compound, space group, case, functional, remark, formation energy [eV/atom], measured
Co6Ga3Tm2, R-3c, -, GGA-PBE, -, -0.21, -
HfO6RuSn2, Fm-3m, -, GGA-PBE, -, -1.67, -
InN3ScY, Imm2, -, r2SCAN meta-GGA, -, -1.35, -
cubic perovskite cesium germanium triiodide, -, -, r2SCAN meta-GGA, -, -1.04, -
Sn4Ge9C3, P3m1, -, PET-OMAD-S (machine-learned potential), -, 0.46, -
HfN4Nb3, Pm-3m, -, GGA-PBE, doubtful: it includes the strain energy of another functional's geometry, -1.16, -
HfN3Nb2, P4/mmm, -, GGA-PBEsol, -, -1.47, -
TaW, Imma, -, GGA-PBEsol, doubtful: it includes the strain energy of another functional's geometry, -0.09, -
C3Nb2Ta, Immm, -, MACE-MPA-0 (machine-learned potential), -, -0.58, -
Li9Si4, P63/mmc, -, GGA-PBE, -, -0.25, -
Mg4SnSeTe4, R3m, -, DFT-LDA, -, -0.73, -
BiNa6Sb, P-6m2, -, DFT-LDA, -, -0.44, -
PbHgSSe, R3m, -, PW91, -, -0.41, -
Cu2TiW, P4mm, -, r2SCAN meta-GGA, -, 0.19, -
Ag2ClF, P4/mmm, -, GGA-PBEsol, -, -0.62, -
OSeTiTl, Pmm2, -, GGA-PBEsol, -, -1.29, -
As4IKO6, P6/mmm, -, DFT-LDA, doubtful: it includes the strain energy of another functional's geometry, -1.37, -
Ta2CN, Pmmm, Pmmm order, revTPSS, doubtful: it includes the strain energy of another functional's geometry, -0.84, -
AsNb3P5Ta3, Cm, -, GGA-PBEsol, -, -0.99, -
Al3AsB3N5, P3m1, -, rev-vdW-DF2, -, -0.85, -
AsClCuGa, I2_12_12_1, -, GGA-PBE, -, -0.28, -
PtS7SeSn3, R3m, -, PET-OMAD-S (machine-learned potential), -, -0.43, -
SiC, P63/mmc, -, WC, -, 0.48, "SiC (cubic, beta, F-43m): formation enthalpy = -65.3 kJ/mol (298.15 K)"
YLuSi2O7, C2, -, GGA-PBE, -, -3.23, -
SnC, P3m1, -, rev-vdW-DF2, -, 1.18, -
chalcopyrite BCuS2, -, -, GGA-PBE, -, -0.35, -
AlGa5Sb6, Cm, -, GGA-PBE, -, -0.15, -
Al2LaO6Sc, Imm2, -, GGA-PBEsol, -, -3.35, -
Se5Te3W4, Cm, -, optB88-vdW, doubtful: it includes the strain energy of another functional's geometry, -0.28, -
rubidium hexachloroplumbate (Rb2PbCl6), Fm-3m, -, SevenNet-0 (machine-learned potential), -, -1.39, "formation enthalpy = -1293 kJ/mol (single crystal, 298 K)"
lanthanum yttrium oxide (LaYO3), P2_1/m, -, GGA-PBEsol, -, -3.58, -
CuFe2LiO6, R32, -, GGA-PBE, not the ground state, -1.06, -